| Crystal | Functional | Remark | Result |
|---|---|---|---|
| InAs/In0.0625Al0.9375As0.0625Sb0.9375 on InAs(001) | HSE06 with spin–orbit coupling | - | electron barrier from the first layer into the second 1.357 eV; hole barrier from the first layer into the second -0.258 eV; calculated first layer's gap 0.300 eV; calculated second layer's gap 1.398 eV |
| aluminum antimonide/CdTe₀.₃₇₅S₀.₆₂₅ (substrate: GaSb(110)) | HSE06 with spin–orbit coupling | - | hole barrier from the first layer into the second 0.961 eV; calculated first layer's gap 1.433 eV; calculated second layer's gap 1.285 eV |
| copper cadmium germanium selenide (103)/AlGa₃N₄(010) [wurtzite (11-20)] interface | r2SCAN+rVV10 with HSE06 band edges | - | valence offset (film less substrate) 1.57 eV; conduction offset (film less substrate) -1.34 eV |
| cadmium(0001)/rock salt-type strontium oxide (001) | r2SCAN+rVV10 with HSE06 band edges | - | electron barrier 2.13 eV |
| zinc oxide (0001̄) contacted by MgIn | r2SCAN meta-GGA | - | interface energy -3.68 J/m² |
| gallium nitride (0001) contacted by Pd₃B | r2SCAN with HSE06 band edges | this method failed its lab check | electron barrier 1.19 eV; hole barrier 1.96 eV |
| titanium aluminide (101)/spinel-type zinc gallate (001) | r2SCAN+rVV10 | - | spacing 1.59 Å |
| cadmium selenide (0001) contacted by dizirconium silicide | r2SCAN with HSE06 band edges | this method failed its lab check | electron barrier -0.51 eV; hole barrier 1.93 eV |
| silicon(110) contacted by tantalum disilicide, with Sr segregated at the interface | r2SCAN with HSE06 band edges | this method failed its lab check | electron barrier 0.24 eV; hole barrier 0.88 eV |
| P4/mbm Hf3Si2(100) on P63/mmc CrSb(0001) | r2SCAN+rVV10 | - | work of separation 3.18 J/m²; shortest distance across 2.46 Å; contact potential 0.03 eV |
| Al₀.₁₈₇₅In₀.₈₁₂₅P/Ga₀.₃₁₂₅In₀.₆₈₇₅P (substrate: InP(001)) | HSE06 with spin–orbit coupling | - | electron barrier from the first layer into the second -0.171 eV; hole barrier from the first layer into the second -0.175 eV; calculated first layer's gap 1.676 eV; calculated second layer's gap 1.329 eV |
| Pnma TiSi(210) on I41/a HfGeO4(001) | r2SCAN+rVV10 | - | shortest distance across 2.01 Å; interface dipole 0.27 eV |
| 2D heterostructure PbFI/WSi₂N₄ | HSE06 with r2SCAN's spin-orbit shift | - | calculated lower sheet's gap 2.730 eV; calculated upper sheet's gap 2.774 eV |
| trigonal praseodymium(III) oxide (0001)/scandium disilicate (010) interface | r2SCAN+rVV10 | - | work of separation 1.59 J/m²; shortest distance across 2.05 Å; interface dipole 0.20 eV |
| gold(001)/indium oxide (0001) (corundum type) | r2SCAN+rVV10 | - | spacing 2.17 Å |
| α-Ga₂O₃(0001) contacted by dimolybdenum nitride | r2SCAN with HSE06 band edges | this method failed its lab check | electron barrier 1.27 eV; hole barrier 3.36 eV |